Crystal & Theory & Remark & Binding energy of the free neutral atom to the sheet (positive if bound) [eV] \\
\hline
Sn adatom defect in free-standing monolayer WSe$_2$ (2H phase) & r2SCAN+rVV10 & not checked against measurements & 0.98 \\
an adatom of Pd on free-standing monolayer 2H-MoTe2 & rev-vdW-DF2 & not checked against measurements & 2.53 \\
adatom of O on free-standing monolayer WS2 (2H) under 2% biaxial compression & r2SCAN+rVV10 & not checked against measurements & 3.22 \\